DFT results

Within r²SCAN, Na2ZnH4 (Fddd) is found to have an E$_{form}$ of -0.23 eV per atom. Within r²SCAN, Cu$_2$TaNbO$_6$ (#148) is found to have an E$_{form}$ of -2.17 eV per atom.